Simulation summary

[DFT (r2SCAN)] Ni5SnSb in P4/mmm: mean Bader charge (Ni) = -0.14 e, mean Bader charge (Sn) = 0.54 e, mean Bader charge (Sb) = 0.19 e
[DFT (r2SCAN)] calcium gallium germanide Ca3Ga2Ge2 in Immm: shear modulus = 39.7 GPa, Young's modulus = 95.3 GPa, Poisson ratio = 0.20, density = 4.01 g/cm³, hydrostatic bulk modulus = 51.9 GPa, universal anisotropy index = 0.29
[DFT (r2SCAN)] nickel palladium sulfide Ni5PdS8 in F-43m: shear modulus = 42.0 GPa, Young's modulus = 112 GPa, Poisson ratio = 0.33, density = 5.03 g/cm³, hydrostatic bulk modulus = 109 GPa, universal anisotropy index = 0.02
[DFT (r2SCAN)] Hf3Pt12In intermetallic in P4/mmm: wavelength (dip in reflectance) = 520 nm, reflectance (dip in reflectance) = 54 %
[DFT (r2SCAN)] Cu3O2(PO4) in Cmc21: electron density of states mass = 12 m_e, effective density of conduction states at 300 K = 1.1e+21 per cm³, distance to the next conduction band of its spin = 0.00 eV, hole mass = 8.8 m_e, hole density of states mass = 8.5 m_e, effective density of valence states at 300 K = 6.2e+20 per cm³
[DFT (r2SCAN)] La4RuRh intermetallic in P21/c: volume = 32.5 Å³ per atom
[DFT (r2SCAN)] Sc2FeAl3 intermetallic in P63/mmc: mean Bader basin volume (Sc) = 12.3 Å³, mean Bader basin volume (Fe) = 23.6 Å³, mean Bader basin volume (Al) = 18.2 Å³
[DFT (r2SCAN)] LaRh2In5 intermetallic in Immm: width of hyperbolic range = 0.00 eV, mean interband ε2 from 800 to 2500 nm = 36
[DFT (r2SCAN)] NdAu3Al7 in R-3c: elastic constant (C11) = 185 GPa, elastic constant (C12) = 73.2 GPa, elastic constant (C13) = 59.5 GPa, elastic constant (C33) = 248 GPa, elastic constant (C44) = 83.6 GPa, elastic constant (C14) = -1.7 GPa
[DFT (r2SCAN)] Mg8In3 in C2/m: permittivity at 633 nm (ε1) = -34, permittivity at 633 nm (ε2) = 19
[DFT (r2SCAN)] Zr2RuPdSb2 in I-42d: hole mass (in the ab plane) = 0.74 m_e, hole mass (along c) = 0.78 m_e
[DFT (r2SCAN)] titanium niobium antimonide TiNb5Sb2 in P-4m2: mean Bader charge (Ti) = 1.04 e, mean Bader charge (Nb) = 0.28 e, mean Bader charge (Sb) = -1.23 e
[DFT (r2SCAN)] potassium thallium aluminum fluoride K2TlAlF6 in R-3: field gradient Vzz (Al) = 0.00 ×10²¹ V/m², field gradient Vzz (F) = 6.22 ×10²¹ V/m², field gradient's asymmetry (F) = 0.07
[r2SCAN+rVV10] potassium praseodymium terbium telluride K3PrTb2Te6 in C2/m: hole mass (along b) = 0.39 m_e, hole mass (along a) = 0.39 m_e, hole mass (normal to the ab plane) = 2.1 m_e
[DFT (r2SCAN)] Y5HfRh6 in Immm: interband ε2 (3 eV) = 8.6, interband ε2 (5 eV) = 9.0
[DFT (r2SCAN)] BaRh2GaSn intermetallic in I4mm: resistivity times mean free path along worst axis = 33.3 ×10⁻¹⁶ Ω m²
[r2SCAN with spin–orbit coupling] Ca5As2OS in Cmc21: valence spin splitting = 1 meV, valence spin splitting coefficient α = 0.08 eV Å, conduction spin splitting = 0.00 meV
[GW (G0W0 from r2SCAN)] aluminum bismuth phosphide Al2BiP in I-42d: computed least direct gap = 1.67 eV, quasiparticle weight at valence top = 0.78, quasiparticle weight at conduction bottom = 0.79, computed band gap with spin-orbit coupling = 1.41 eV, computed least direct gap with spin-orbit coupling = 1.41 eV
[r2SCAN+U] barium gadolinium neptunium oxide Ba2GdNpO6 in Fm-3m: computed least direct gap = 1.57 eV, computed band gap with spin-orbit coupling = 1.36 eV
[r2SCAN+rVV10] potassium indium zirconium bromide KInZrBr6 in P-31c: energy above hull = 51 meV/atom, cohesive energy = 3.53 eV/atom, density = 3.74 g/cm³
[DFT (r2SCAN)] Gd5Ga3 intermetallic in P4/ncc: states at the Fermi level per eV per atom of its element (Gd 5d) = 0.80, states at the Fermi level per eV per atom of its element (Gd 4f) = 0.026, states at the Fermi level per eV per atom of its element (Ga 4s) = 0.013, states at the Fermi level per eV per atom of its element (Ga 4p) = 0.39
[r2SCAN+rVV10] barium cerium cadmium selenide Ba2CeCdSe5 in Cmc21: volume = 29.9 Å³ per atom
[DFT (r2SCAN)] Hf2C in R-3m: colour CIELAB (L*) = 73, colour CIELAB (a*) = 4, colour CIELAB (b*) = 10, colour CIELAB (C*) = 11
[r2SCAN shifted to the HSE06 gap] Na2TiTe3O12 in C2/m: refractive index at 589 nm (nearly perpendicular to the ab plane) = 1.86, refractive index at 589 nm (along b) = 1.87, refractive index at 589 nm (at 9° from a) = 1.96
[DFT (r2SCAN)] titanium oxide Ti2O in Cmcm (remark: metallic, and in good metals electrons carry most of the heat): electronic thermal conductivity by Wiedemann Franz at 300 K = 24 W/(m K), bulk over shear modulus = 1.87, longitudinal sound speed = 7.88 km/s, transverse sound speed = 4.41 km/s, mean sound speed = 4.91 km/s, Debye temperature = 638 K, minimum lattice thermal conductivity = 1.8 W/(m K)
[DFT (r2SCAN)] Ti4IrPd intermetallic in P4/mmm (remark: metallic, and in good metals electrons carry most of the heat): bulk over shear modulus = 2.21, longitudinal sound speed = 5.59 km/s, transverse sound speed = 2.97 km/s, mean sound speed = 3.32 km/s, Debye temperature = 395 K, minimum lattice thermal conductivity = 1.0 W/(m K)
[DFT (r2SCAN)] Cr3Ir7 intermetallic in C2/m: sizes of spin moments (with spin-orbit coupling, Cr) = 2.52 μB
[r2SCAN+rVV10] La4CoBiSb in Cmcm: nearest neighbours (La–Co) = 2.48 Å, nearest neighbours (La–Sb) = 3.31 Å, nearest neighbours (La–Bi) = 3.33 Å
[r2SCAN+rVV10] MgIn4GeSe8 in R3m: formation energy = -0.69 eV per atom
[r2SCAN+rVV10] BaYSe2F in P4/mmm: distance to the next valence band = 1.23 eV
[DFT (r2SCAN)] Sc6CoAl2 in P-62m: reflectance (450 nm) = 45 %, reflectance (550 nm) = 46 %, reflectance (633 nm) = 49 %, reflectance (650 nm) = 50 %
[r2SCAN+U] calcium titanium oxide CaTi2O4 in Pnma: electron density of states mass = 5.2 m_e, effective density of conduction states at 300 K = 3e+20 per cm³, distance to the next conduction band of its spin = 0.00 eV, hole mass = 6.7 m_e, hole density of states mass = 11 m_e, effective density of valence states at 300 K = 9.2e+20 per cm³